Computed values

| Crystal | Space group | System | Functional | Remark | Result |
|---|---|---|---|---|---|
| tetragonal SrSnO3 | I4/mcm | chlorine substituting for oxygen (Cl_{O}), 4a position with (x, y, z) = (0, 0, 0.25) | r²SCAN with HSE06 band edges | - | transition level ε(+/0) measured from the VBM 3.46 eV; donor ionization energy (+/0) 0.01 eV |
| LuY3O6 | C2 | nickel substituting for lutetium (Ni_{Lu}), 2a position with (x, y, z) = (0, 0, 0) | HSE06 | further charges may be stable | transition level ε(2−/3−) measured from the VBM 5.36 eV; transition level ε(2−/3−) measured down from the CBM 0.23 eV |
| AuAlTe2 | P42/m | fluorine substituting for tellurium (F_{Te}) | HSE06 | - | transition level ε(+/−) measured from the VBM 1.47 eV; transition level ε(+/−) measured down from the CBM 0.96 eV |
| V2O3(SeO4)2 | C2/c | sulfur substituting for oxygen (S_{O}), 8f (0.1, 0.11, 0.62) | r²SCAN with HSE06 band edges | further charges may be stable | transition level ε(4+/2+) measured from the VBM 1.30 eV; transition level ε(4+/2+) measured down from the CBM 2.43 eV; transition level ε(2+/0) measured from the VBM 1.94 eV; transition level ε(2+/0) measured down from the CBM 1.80 eV |
| AlGeP | P3m1 | silicon substituting for phosphorus (Si_{P}), 1c site (2/3, 1/3, 0.41) | r²SCAN with HSE06 band edges | - | acceptor ionization energy (0/−) 0.04 eV; transition level ε(0/−) measured down from the CBM 1.25 eV |
| Al2SiTe | I-42d | silicon vacancy (V_{Si}) | DD-RSH-CAM | further charges may be stable | transition level ε(2+/0) measured from the VBM 0.35 eV; transition level ε(2+/0) measured down from the CBM 1.30 eV; transition level ε(0/2−) measured from the VBM 1.24 eV; transition level ε(0/2−) measured down from the CBM 0.41 eV |
| Nb9VO25 | I-4 | oxygen vacancy (Vac_{O}), Wyckoff site 8g, x = 0.18, y = 0.78, z = 0.01 | HSE06 | further charges may be stable; By its imaginary polar vibration the perfect crystal would distort at 0 K, and these numbers are for the undistorted form | transition level ε(2+/+) measured from the VBM 3.51 eV; transition level ε(2+/+) measured down from the CBM 0.00 eV; transition level ε(+/0) measured from the VBM 3.51 eV; donor ionization energy (+/0) 0.00 eV |
| Sr3Mg2Cu2As4 | P-3m1 | aluminum substituting for magnesium (Al_{Mg}) | r²SCAN with HSE06 band edges | - | transition level ε(+/0) measured from the VBM 0.96 eV; donor ionization energy (+/0) 0.04 eV |
| HfZr3O8 | I-42m | hafnium antisite on the zirconium site (Hf_{Zr}), Wyckoff 4d, x = 0, y = 0.5, z = 0.25 | r²SCAN with HSE06 band edges | Its formation energy is below zero at every Fermi level, so either the crystal takes up this defect in bulk, or a competing phase that would limit it isn't listed | transition level ε(2+/0) measured from the VBM 1.23 eV; transition level ε(2+/0) measured down from the CBM 4.60 eV |
| 4H-SiC | - | potassium substituting for carbon (K_{C}), Wyckoff site 2b, x = 1/3, y = 2/3, z = 0.44 | r²SCAN with HSE06 band edges | further charges may be stable | acceptor ionization energy (0/−) 2.60 eV; transition level ε(0/−) measured down from the CBM 0.54 eV; transition level ε(−/2−) measured from the VBM 2.89 eV; transition level ε(−/2−) measured down from the CBM 0.25 eV |
| BaLa2ZnO5 | I4/mcm | europium substituting for lanthanum (Eu_{La}) | r²SCAN with HSE06 band edges | - | acceptor ionization energy (0/−) 2.73 eV; transition level ε(0/−) measured down from the CBM 1.93 eV |
| In2Ti2O7 | C2/m | indium self-interstitial (In_{i}) | HSE06 | - | transition level ε(3+/+) measured from the VBM 3.43 eV; transition level ε(3+/+) measured down from the CBM 1.44 eV; transition level ε(+/0) measured from the VBM 4.12 eV; donor ionization energy (+/0) 0.74 eV; acceptor ionization energy (0/−) 4.43 eV; transition level ε(0/−) measured down from the CBM 0.43 eV |
| Li2PtH6 | Fm-3m | platinum vacancy (V_{Pt}) | r²SCAN with HSE06 band edges | - | transition level ε(2+/0) measured from the VBM 3.52 eV; transition level ε(2+/0) measured down from the CBM 0.38 eV |
| calcite-type InBO3 | R-3c | O vacancy | DD-RSH-CAM | - | transition level ε(2+/0) measured from the VBM 4.17 eV; transition level ε(2+/0) measured down from the CBM 2.23 eV; acceptor ionization energy (0/−) 6.26 eV; transition level ε(0/−) measured down from the CBM 0.14 eV |
| C4H4CaO6 | C2/c | calcium vacancy (V_{Ca}) | DD-RSH-CAM | further charges may be stable | transition level ε(0/2−) measured from the VBM 4.66 eV; transition level ε(0/2−) measured down from the CBM 4.45 eV |
| low quartz (SiO2) | - | complex formed by carbon substituting for oxygen and gallium substituting for silicon (C_{O}–Ga_{Si}) | HSE06 | C_O–Ga_Si(+1) has rearranged away from the named sites; C_O–Ga_Si can rearrange into a lower defect | transition level ε(+/0) measured from the VBM 3.98 eV; donor ionization energy (+/0) 3.81 eV |